Computed values

Formula, Symmetry, Case, Theory, Remark, Result
gas-phase dissociation Sb(NMe2)3 → Sb(NMe2)2 + NMe2, -, -, B2GP-PLYP-D3(BJ)//ωB97X-D3(BJ), not checked against measurements, bond dissociation energy at 0 K 2.36 eV
gas-phase reaction Ti(OMe)3(OiPr) → Ti(OH)(OMe)3 + propene, -, -, ωB97M(2)//PBE0-D3(BJ), not checked against measurements, reaction enthalpy at 298 K 74.5 kJ/mol
gaseous TiCl3(NCO)⁺, -, "doublet, cation of: trichloro(isocyanato)titanium", ωB97X-D3(BJ), -, highest Hirshfeld spin population on one Cl atom 0.07; Hirshfeld spin population on the isocyanato ligand 0.92
the aqueous equilibrium [SnF3(OH)(H2O)2] + HF ⇌ [SnF4(H2O)2] + H2O, -, -, PBE0-D3(BJ)/SMD//B3LYP-D4 with 12 explicit outer waters, "not checked against measurements, and ωB97M-V/SMD's mean absolute error on binding constants is 1.8 log units", log10 of the equilibrium constant at 25 °C 2.8
Al1 N1, -, titanium interstitial (Ti_i), DD-RSH-CAM, a lower state may be missing; less sure for a partly filled d or f shell; this method missed its lab check, transition level above valence band (+4/+3) 1.16 eV; transition level below conduction band (+4/+3) 5.23 eV; transition level above valence band (+3/+2) 2.76 eV; transition level below conduction band (+3/+2) 3.63 eV; transition level above valence band (+2/+1) 4.50 eV; transition level below conduction band (+2/+1) 1.89 eV
reaction ScCl3(CO)(g) → ScCl2(CO)(g) + Cl(g), -, -, ωB97M-V//ωB97X-D3(BJ), not checked against measurements, bond dissociation energy at 0 K 4.78 eV
polar orthorhombic (Pca21) Hf0.5Zr0.5O2 with Ga on 6.25% of the cation sites and compensating vacancies on 1.56% of the O sites, -, "(111) film at 0% biaxial strain, one quasi-random Hf15Zr15Ga2O63 cell", r2SCAN+rVV10, not checked against measurements, mean static permittivity (at fixed strain) 24.5; static permittivity normal to the film (at fixed strain) 25.4; mean optical permittivity 4.83; static permittivity along the long axis a (at fixed strain) 20.2; static permittivity along b (at fixed strain) 25.2; static permittivity along the polar axis c (at fixed strain) 28.2
cubic Y2O3, -, "fluorine atom occupying an oxygen lattice site (FO), charge 0, spin 1/2, about C1 symmetry, nucleus: Y with 6 O at 2.24 to 2.37 Å, 3.72 Å from the atom with the most spin", PBEsol on HSE06 geometries, "hardly checked against measurements for such a metal; this charge is never the stable one; the orbital term is left out, and may be large; the isotropic part lacks core polarization", isotropic ⁸⁹Y hyperfine coupling a -22.6 MHz; axial ⁸⁹Y hyperfine coupling b (A∥ = a + 2b) -2.43 MHz
substitutional Ta on one Si site 2.5 Å below the Si-terminated (112) surface of tetragonal WSi2, -, -, BEEF-vdW on rescaled rev-vdW-DF2 geometries, the same calculation in rev-vdW-DF2 missed its lab check on pure metals, "substitution energy (Ta taken from solid Ta, Si returned to solid Si) 1.28 eV; segregation energy (from the like site 4.4 Å deep, negative if this site is favored) -0.30 eV"
Ga2 O3, C2/m, "beta gallium oxide type, a longest, b shortest, beta = 104 deg, stretched along [101] with all other strains free to relax", r2SCAN, -, "transverse strain (perpendicular to the load and to [010], at 1% tensile strain) -0.4 %; transverse strain (perpendicular to the load and to [010], at 2.5% tensile strain) -1.0 %; transverse strain (perpendicular to the load and to [010], at 5% tensile strain) -2.0 %; transverse strain (perpendicular to the load and to [010], at 7.5% tensile strain) -2.8 %; transverse strain (perpendicular to the load and to [010], at 8.8% tensile strain) -3.1 %; transverse strain (perpendicular to the load and to [010], at 10% tensile strain) -3.4 %"
amorphous indium gallium zinc oxide with an atomic ratio of In:Ga:Zn = 5:1:6, -, "In atom (with a share of the trapped electrons; neighbours O at 2.20, 2.23 and 2.25 Å; nearest metal Zn at 2.72 Å; 1.54 Å from the defect) at an O vacancy (charge 0; the missing O was bonded to 3 In and 1 Zn; nearest metals In at 1.5 Å, Zn at 1.8 Å, In at 2.3 Å, In at 2.9 Å and Zn at 3.3 Å)", HSE06 ΔSCF on r2SCAN geometries, not checked against measurements; a learned potential made the glass, core-level In 3d binding-energy shift (relative to its element's mean in the defect-free film) -0.06 eV
"La–Al co-doped polar o-phase Hf0.5Zr0.5O2 (Pca2_1) with La on 6.25% and Al on 6.25% of cation sites, compensated by vacancies on 3.12% of O sites", -, "unstressed, one Hf14Zr14La2Al2O62 SQS, +P to −P along the lowest unconstrained path located, 32 f.u. switched", PBEsol, not checked against measurements; the polar phase is strongly distorted; the path passes a structure below both polar states, switching barrier 9.8 meV per formula unit